Computed values

ZrSnS2Se2 (Pm), P on the Se site (next to 2 Sn and 1 Zr), 1 out of 8
functional: DFT (PBE)
remark: doubtful: it includes the strain energy of another functional's geometry
substitution energy: 1.74 eV

NaMo3Se3 (P63/m), K on the Na site, 1 out of 4
functional: DFT (PBE)
substitution energy: -0.43 eV

Ag3Zn3Sn2 (Pmm2), Al on the Sn site (site 2 of 2), 1 out of 8
functional: MACE-MPA-0 (machine-learned potential)
substitution energy: -0.23 eV

Al2PSb (P-4m2), Sn substituting for Sb, 1 in 8
functional: PBE+D3(BJ)
remark: doubtful
substitution energy: 1.30 eV

YRu2Si2 (I4/mmm), La on the Y site, 1 out of 5
functional: WC
remark: doubtful: it includes the strain energy of another functional's geometry
substitution energy: 0.33 eV

Ti4C3N (R-3m), Cl substituting for N, 1 in 4
functional: DFT (PBE)
substitution energy: 3.31 eV

Pb2TeS (R-3m), O on the S site, 1 out of 7
functional: SevenNet-l3i5 (machine-learned potential)
substitution energy: -0.49 eV

InAlN2 (R3m), O on the N site (next to 1 Al and 3 In), 1 out of 14
functional: SevenNet-l3i5 (machine-learned potential)
substitution energy: -2.77 eV

In4Al4P4Sb3As (R3m), Mg on the In site (next to 3 P and 1 Sb), 1 out of 8
functional: r2SCAN meta-GGA
remark: doubtful: it includes the strain energy of another functional's geometry
substitution energy: 0.08 eV

Al2B2N2AsP (P-6m2), Se substituting for P, 1 in 4
functional: SevenNet-0+D3(BJ) (machine-learned potential)
substitution energy: 0.59 eV

hcp Ti, substitutional Zr dopant, 1 out of 36
functional: MACE-MPA-0 (machine-learned potential)
substitution energy: 0.18 eV

WMoO2S2 (P-6m2), In on the Mo site, 1 in every 4, with -1% equibiaxial strain parallel to (0001) in the ordered crystal's frame
functional: r2SCAN meta-GGA
remark: doubtful: it includes the strain energy of another functional's geometry
substitution energy: 4.32 eV

BAlSb2 (R3m), Ge on the B site, 1 out of 7
functional: PBE+D3(BJ)
remark: doubtful: it includes the strain energy of another functional's geometry
substitution energy: -0.87 eV

GaAl5As4Sb2 (P1), Ge on the Al site (site 3 of 5), 1 out of 10
functional: DFT-LDA
remark: doubtful: it includes the strain energy of another functional's geometry
substitution energy: 1.50 eV

Na3BiO4 (P2/c), Sn on the Bi site, 1 out of 4
functional: AM05
remark: doubtful: it includes the strain energy of another functional's geometry
substitution energy: -0.54 eV

LaLuTa2O8 (C2), Nb substituting for Ta (site 1 of 2), 1 in 4
functional: DFT (PBE)
remark: doubtful
substitution energy: 0.39 eV

AuSn2 (Pbca), Ga on the Sn site (site 1 of 2), 1 out of 16
functional: r2SCAN meta-GGA
remark: doubtful: it includes the strain energy of another functional's geometry
substitution energy: 0.13 eV

Sn3Si3N8 (P-6), In substituting for Si, 1 in 6
functional: r2SCAN meta-GGA
substitution energy: 4.62 eV

PtSe (P42/mmc), As substituting for Se, 1 in 16
functional: r2SCAN meta-GGA
substitution energy: 0.77 eV

GaAl4As4Sb (Cm), Ge on the As site (site 4 of 4), 1 out of 12
functional: PBE+D3(BJ)
remark: doubtful: it includes the strain energy of another functional's geometry
substitution energy: 1.39 eV

In2Al3Sb2As3 (Cm), Sn on the Sb site (next to 1 Al and 3 In), 1 out of 6
functional: DFT-LDA
remark: doubtful: it includes the strain energy of another functional's geometry
substitution energy: 0.71 eV

NiSi2 (Fm-3m), In substituting for Si, 1 in 16
functional: DFT (PBEsol)
remark: doubtful: it includes the strain energy of another functional's geometry
substitution energy: 1.11 eV

LiBiCl6 (R-3), Na on the Li site, 1 out of 4
functional: DFT (PBE)
substitution energy: -0.11 eV

Ga3AlO6 (R3), Si on the Al site, 1 out of 4
functional: DFT (PBE)
substitution energy: 2.93 eV

fcc Pd, substitutional Fe dopant, 1 out of 27
functional: PET-OMat-S (machine-learned potential)
substitution energy: -0.67 eV

InAlPAs (P3m1), Ga on the Al site (site 1 of 3), 1 out of 9
functional: PET-OMAD-S+D3(BJ) (machine-learned potential)
substitution energy: 0.24 eV

Ga3As2Sb (P3m1), Ge on the Sb site, 1 out of 4
functional: DFT (PBEsol)
substitution energy: 0.33 eV

PbSnSe2Te (R3m), Br on the Te site, 1 out of 7
functional: r2SCAN+rVV10
remark: doubtful: it includes the strain energy of another functional's geometry
substitution energy: -1.27 eV

K6Cl5Br (P2/m), Rb substituting for K (site 4 of 4), 1 in 12
functional: PET-OMAD-S (machine-learned potential)
substitution energy: 0.04 eV

B2 ScCu (Pm-3m), W substituting for Sc, 1 in 16
functional: DFT (PBE)
substitution energy: 2.27 eV

MoSi3C4 (P3m1), Al substituting for Si (site 3 of 3), 1 in 12
functional: PET-OMAD-S (machine-learned potential)
substitution energy: 1.16 eV

cubic BaSnO3 (Pm-3m), Sb substituting for Sn, 1 in 8
functional: r2SCAN meta-GGA
remark: doubtful: it includes the strain energy of another functional's geometry
substitution energy: 1.28 eV